Computed values

KCrSnS4 in Pm, at 600 K by r2SCAN meta-GGA -> cubic forces at classical thermal displacements percent of harmonic 24, four phonon percent of heat carrying phonons scattering 18, tunnelling percent of conductivity 12
Ru2Ge3 in Pbcn, at 300 K by r2SCAN meta-GGA -> cubic forces at classical thermal displacements percent of harmonic 14, four phonon percent of heat carrying phonons scattering 6, tunnelling percent of conductivity 20
Ga2Cu2Te3Se in #5, 600 K by r2SCAN+rVV10 -> cubic forces at classical thermal displacements percent of harmonic 30, four phonon percent of heat carrying phonons scattering 24, tunnelling percent of conductivity 3
MoGa2ScO6 in #15, 600 K by r2SCAN+U -> cubic forces at classical thermal displacements percent of harmonic 23, four phonon percent of heat carrying phonons scattering 7, tunnelling percent of conductivity 6